According to PBE, trigonal Cl2 Cu1 Li1 [#156] (remark: doubtful) has a hole mass (harmonic mean over directions) of 1.623 m_e.